Calculated properties

Crystal; Symmetry; Functional; Remark; Magnetic moment per atom [μB per atom]
NdAu2Al2; P4/nmm; r2SCAN; 4f moments left out; 0.0
TcCoIn; I4mm; r2SCAN; -; 0.4